DFT results

Cu2SnGeAs4 in I-4; rVV10 (remark: doubtful: it includes the strain energy of another functional's geometry); ΔH$_{mix}$ relative to CuGeAs$_2$ (I$\bar{4}$2d) and CuSnAs$_2$ (I$\bar{4}$2d) 2.817 meV/atom